Compound & Space group & System & Functional & Remark & Result \\
\hline
nickel monoaluminide & Pm-3m & ideal stoichiometry & RPBE + transition-state theory with r2SCAN vibrations & the same calculation in r2SCAN missed its lab check on diffusion in compounds; a lower path may exist & Arrhenius activation energy of the Ni net-transport diffusion coefficient (not the tracer one) at 300 °C 3.01 eV; base-10 logarithm of the net-transport diffusion coefficient of nickel, as distinct from its tracer value, in cm²/s at 100 °C -40.8; base-10 logarithm of the net-transport diffusion coefficient of nickel, as distinct from its tracer value, in cm²/s at 300 °C -26.6; base-10 logarithm of the net-transport diffusion coefficient of nickel, as distinct from its tracer value, in cm²/s at 400 °C -22.7 \\
nickel monosilicide & Pnma & 0.2 at% Si above stoichiometry & PBEsol + transition-state theory with r2SCAN vibrations & the same calculation in r2SCAN missed its lab check on diffusion in compounds; a lower path may exist & Arrhenius activation energy of the a-axis net-transport diffusion coefficient (not the tracer one) of Ni at 300 °C 2.15 eV; log10 of the mass-transport (non-tracer) diffusion coefficient of Ni along the a axis in cm²/s at 100 °C -33.4; log10 of the mass-transport (non-tracer) diffusion coefficient of Ni along the a axis in cm²/s at 300 °C -23.1; log10 of the mass-transport (non-tracer) diffusion coefficient of Ni along the a axis in cm²/s at 400 °C -20.3 \\
NiSi2 & Fm-3m & 0.2 at.% excess Si & PBEsol + transition-state theory with r2SCAN vibrations & the same calculation in r2SCAN missed its lab check on diffusion in compounds; which defect holds an off-stoichiometry is unsure; leaves out a mechanism that could be faster & Arrhenius activation energy of the Ni net-transport diffusion coefficient (not the tracer one) at 300 °C 2.21 eV; base-10 logarithm of the net-transport diffusion coefficient of nickel, as distinct from its tracer value, in cm²/s at 100 °C -32.2; base-10 logarithm of the net-transport diffusion coefficient of nickel, as distinct from its tracer value, in cm²/s at 300 °C -21.7; base-10 logarithm of the net-transport diffusion coefficient of nickel, as distinct from its tracer value, in cm²/s at 400 °C -18.8 \\
Ni₂Al₃ & P-3m1 & 0.2 at% Ni above stoichiometry & r2SCAN + transition-state theory with r2SCAN vibrations & this method missed its lab check on diffusion in compounds; leaves out a mechanism that could be faster; a lower path may exist & Ea(Ni, ∥ c, 300 °C) for net transport, non-tracer 4.10 eV; log10 of the mass-transport (non-tracer) diffusion coefficient of Ni along the c axis in cm²/s at 100 °C -53.4; log10 of the mass-transport (non-tracer) diffusion coefficient of Ni along the c axis in cm²/s at 300 °C -34.1; log10 of the mass-transport (non-tracer) diffusion coefficient of Ni along the c axis in cm²/s at 400 °C -28.7; D0,c(Ni), net-transport diffusivity, not tracer 90 cm²/s; c-axis diffusion activation volume of Ni for net transport, not tracer diffusion 0.50 atomic volumes \\
Ni₅Al₃ & Cmmm & 0.2 atomic percent excess aluminum, in the setting with a shorter than b & r2SCAN + transition-state theory with r2SCAN vibrations & this method missed its lab check on diffusion in compounds; a lower path may exist & local Arrhenius slope at 300 °C, as an activation energy, of the net-transport (not tracer) diffusivity of Ni in the b direction 2.34 eV; lg D of Ni parallel to b at 100 °C, mass-transport diffusivity rather than tracer diffusivity, D in cm² s⁻¹ -34.0; lg D of Ni parallel to b at 300 °C, mass-transport diffusivity rather than tracer diffusivity, D in cm² s⁻¹ -22.9; lg D of Ni parallel to b at 400 °C, mass-transport diffusivity rather than tracer diffusivity, D in cm² s⁻¹ -19.9; Arrhenius prefactor for net Ni transport diffusivity (not tracer diffusivity) along b 0.005 cm²/s; activation volume ΔV* of the net-transport diffusion coefficient of Ni along b (not the tracer coefficient) 0.76 atomic volumes \\
trinickel silicide & Pm-3m & 0.2 at% Ni above stoichiometry & RPBE + transition-state theory with r2SCAN vibrations & the same calculation in r2SCAN missed its lab check on diffusion in compounds; uses lower magnetic states in which it wasn't relaxed & Arrhenius activation energy of the Ni net-transport diffusion coefficient (not the tracer one) at 300 °C 2.56 eV; base-10 logarithm of the net-transport diffusion coefficient of nickel, as distinct from its tracer value, in cm²/s at 100 °C -34.3; base-10 logarithm of the net-transport diffusion coefficient of nickel, as distinct from its tracer value, in cm²/s at 300 °C -22.3; base-10 logarithm of the net-transport diffusion coefficient of nickel, as distinct from its tracer value, in cm²/s at 400 °C -18.9 \\
Al₃Ni & Pnma & 0.2 at% Ni above stoichiometry & r2SCAN + transition-state theory with r2SCAN vibrations & this method missed its lab check on diffusion in compounds; leaves out a mechanism that could be faster; a lower path may exist & Arrhenius activation energy of the a-axis net-transport diffusion coefficient (not the tracer one) of Ni at 300 °C 1.73 eV; log10 of the mass-transport (non-tracer) diffusion coefficient of Ni along the a axis in cm²/s at 100 °C -26.2; log10 of the mass-transport (non-tracer) diffusion coefficient of Ni along the a axis in cm²/s at 300 °C -18.1; log10 of the mass-transport (non-tracer) diffusion coefficient of Ni along the a axis in cm²/s at 400 °C -15.8; a-axis diffusion prefactor D0 for net transport of nickel, not tracer 0.001 cm²/s; activation volume for net-transport (non-tracer) diffusion of Ni along the a axis 0.06 atomic volumes \\
dinickel silicide & Pnma & 0.2 at% Si above stoichiometry & PBEsol + transition-state theory with r2SCAN vibrations & the same calculation in r2SCAN missed its lab check on diffusion in compounds; a lower path may exist & Ea(Ni, ∥ c, 300 °C) for net transport, non-tracer 1.24 eV; log10 of the mass-transport (non-tracer) diffusion coefficient of Ni along the c axis in cm²/s at 100 °C -20.2; log10 of the mass-transport (non-tracer) diffusion coefficient of Ni along the c axis in cm²/s at 300 °C -14.2; log10 of the mass-transport (non-tracer) diffusion coefficient of Ni along the c axis in cm²/s at 400 °C -12.6 \\